We ran r2SCAN on rhombohedral indium gallium zinc oxide (ZnInGaO4) [R3m] and found that its density is 6.40 g/cm³, its energy above competing phases is 22 meV/atom and its cohesive energy is 4.46 eV/atom. As measured, ZnInGaO4 (R-3m) has a density of 6.1 g/cm³ (single crystal, epitaxial film, X-ray reflectivity).